DFT results

r2SCAN run on La2PdPt (#11) finished: shortest Pd–Pt bond length = 3.04 angstrom, shortest La–Pt bond length = 3.06 angstrom
r2SCAN run on Pd5Pt2Al (#55) finished: shortest Pd–Al bond length = 2.68 angstrom, shortest Pd–Pt bond length = 2.70 angstrom